Compound  Space group  System  Method  Remark  Defect formation energy [eV]
monoclinic ordered Zr0.5Ti0.5Se2  P2/m  neutral point defect Zr(Ti), 24 atoms per supercell, pure elements as reference  rev-vdW-DF2  doubtful: it includes the strain energy of another functional's geometry  -0.51
rhombohedral ordered Sn0.25Si0.25Ge0.5  R3m  neutral point defect F(i), 32 atoms per supercell, pure elements as reference  LDA  doubtful: it includes the strain energy of another functional's geometry  -2.27